Calculated properties

HSE06 hybrid DFT run on Al4AsNP2 in P-4m2 finished: computed minimum direct band gap = 1.682 eV
DFT (PBEsol) run on GePb3Si10 in R3m finished: average volume per atom = 23.8 Å^3/atom
DFT (PBEsol) run on HfZrPd4 in F-43m finished: ΔHf = -0.52 eV/atom
vdW-DF3-opt2 run on intermetallic La4Ag3Zn in P4/mmm, at 2 GPa finished: average volume per atom = 25.8 Å^3/atom
r2SCAN meta-GGA run on chalcopyrite CdSiAs2 in I-42d finished: average volume per atom = 24.0 Å^3/atom
HSE06 hybrid DFT run on barium yttrium telluride (BaYTe2) in R-3m (remark: doubtful: it includes the strain energy of another functional's geometry) finished: ΔHf = -1.77 eV/atom
G0W0+BSE run on CsF6Ge2Rb in Pm finished: binding energy E_bind of the lowest momentum-direct exciton = 1.658 eV, energy of the first bright exciton = 4.766 eV, n_BSE(589 nm) = 1.585
HSEsol run on intermetallic PdNi2Ga in P4/mmm, +1.6% biaxial strain in the (110) plane finished: average volume per atom = 12.7 Å^3/atom